DFT results

According to HSE06, interstitial Pd in 2H-WS2 [P63/mmc] has a nearest-neighbour Pd–S distance, charge state 0 of 2.20 Å.

According to DD-RSH-CAM, Pd on Mo's site in 2H-MoS2 [P63/mmc] (remark: this charge state isn't settled) has a nearest-neighbour Pd–S distance, charge state -3 of 2.30 Å and an off-centre displacement of the Pd atom at charge -3 of 0.58 Å.